Crystal, System, Functional, Remark, Mean ICOHP of the intact back bonds to As before the modification (surface Ga bonded to 1 Cl of the added atoms) [eV], Mean ICOHP of the intact back bonds to As after the modification (surface Ga bonded to 1 Cl of the added atoms) [eV]
"Cl-covered GaAs(110) at a coverage of 1.5 Cl atoms/nm², starting from the clean surface", 1.35 nm² surface cell, r2SCAN+rVV10, from a provisional projection, -5.45, -4.75